Formula; Space group; System; Functional; Remark; Result
beta-gallium sesquioxide; -; Sc atom occupying a Ga lattice site (ScGa), in its lowest form at each charge; HSE06; not checked against measurements; "relaxation volume (charge 0) 6.1 Å³; slope of the formation energy with tensile biaxial strain in the (001) plane (charge 0) -104 meV/%; slope of the formation energy with tensile strain under uniaxial stress along [100] (charge 0) -25 meV/%"
L12 scandium trialuminide; -; Co atom occupying a Sc lattice site (CoSc); PBEsol; not checked against measurements; "relaxation volume -6.3 Å³; local moment on the solute 0.0 μB; change in the total moment from the defect 0.0 μB; slope of the formation energy with tensile biaxial strain in the (001) plane (minimum over orientations) 29 meV/%; slope of the formation energy with tensile biaxial strain in the (001) plane (maximum over orientations) 113 meV/%; slope of the formation energy with tensile strain under uniaxial stress along [100] (minimum over orientations) -23 meV/%"
orthorhombic dinickel silicide; No. 62; migration of the H interstitial, at the highest saddle for diffusion along [010], H next to 2 Ni and 1 Si; r2SCAN; rough, from a coarse k-mesh; relaxation volume 3.8 Å³
cubic yttrium sesquioxide; No. 206; Sn atom occupying an Y lattice site (SnY), in its lowest form at each charge; DD-r2SCAN; not checked against measurements; "relaxation volume (charge +1, Fermi level at the valence band top) -8.8 Å³; relaxation volume (charge +1, Fermi level at the conduction band bottom) -4.1 Å³; slope of the formation energy with tensile biaxial strain in the (001) plane (charge +1, Fermi level at the valence band top) 86 meV/%; slope of the formation energy with tensile strain under uniaxial stress along [110] (charge +1, Fermi level at the valence band top, minimum over orientations) 25 meV/%; slope of the formation energy with tensile strain under uniaxial stress along [110] (charge +1, Fermi level at the valence band top, maximum over orientations) 44 meV/%"